DFT results

compound, symmetry, system, theory, remark, result
RuAuZnSn, F-43m, -, DFT (r2SCAN), "doubtful: differences from other cells or methods may come from unequal k-meshes, smearings or other settings", lowest zone-center optical phonon frequency (negative if imaginary) 88.68 cm⁻¹
orthorhombic perovskite YScO3, -, -, BLYP, -, heat of formation -3.81 eV atom⁻¹
CdBiS2Br, "C2/m, monoclinic", -, DFT (r2SCAN), -, lowest zone-center optical phonon frequency (negative if imaginary) 31.20 cm⁻¹; average ε∞ 7.383; long-wavelength index of refraction (isotropic average) 2.717
CsRb2At3, "P-3m1, trigonal", "biaxial ε∥ = +0.5%, (0001) plane", DFT (LDA), -, mean atomic volume 51.0 Å³/atom
Sc2C, "P-3m1, trigonal", "biaxial ε∥ = +0.5%, (0001) plane", DFT (r2SCAN), -, out-of-plane strain ε⊥ for the (0001) orientation -0.095 %
KAgPCl6, "C2, monoclinic", -, PET-MAD-S 1.6 (machine-learned potential), -, lowest zone-center optical phonon frequency (negative if imaginary) 22.22 cm⁻¹
ordered HgSe0.5Te0.5, "R3m, rhombohedral", -, r²SCAN+rVV10, -, density of states within about 0.2 eV of the Fermi energy 0.412 states/eV per atom; mean Fermi speed 4.920 10⁵ m/s
Rb2KTeH, "P4/mmm, tetragonal", -, DFT (r2SCAN), -, total (electronic + ionic) dielectric constant 11.3
Nb3Pd2, "I4/mmm, tetragonal", "biaxial ε∥ = +1.5%, (001) plane", hybrid DFT (HSE06), -, calculated band gap Eg 0.00 eV
InGa2AlSb4, "P-42m, tetragonal", "biaxial ε∥ = -1%, (001) plane", hybrid DFT (HSE06), -, mean atomic volume 30.2 Å³/atom
YSF, Pnma, -1% biaxial strain in the (001) plane, DFT-PBEsol, -, lowest zone-center optical phonon frequency (negative if imaginary) 41.60 cm⁻¹; average ε∞ 4.650; long-wavelength index of refraction (isotropic average) 2.156
MnCuSe2, "P-4m2, tetragonal", -, rVV10, -, heat of formation -0.24 eV atom⁻¹